Formula  Space group  Case  Method  Energy of substitution [eV]
ordered MoS₁.₅Se₀.₅  P3m1  chlorine replacing sulfur (Cl_S) (site 1 of 3), substituted fraction x = 1/12  PBE+D3(BJ)  1.23